Calculated properties

At the PBEsol level, Nb3W3Ge2Si [P-62m] shows a min. optical phonon freq. at Γ (imag. as negative) of 103.5 cm^-1.

According to HISS, V3As [#223] (on the lattice of V3P) has a min. optical phonon freq. at Γ (imag. as negative) of 119.6 cm^-1.

At the PBEsol level, Cd2HgSeTe2 [#8] (+3.38% shear strain between [001] and [010]) shows a min. optical phonon freq. at Γ (imag. as negative) of 26.78 cm^-1.

At the r²SCAN level, CaMgGa3 [#119] (remark: doubtful) shows a min. optical phonon freq. at Γ (imag. as negative) of 93.66 cm^-1.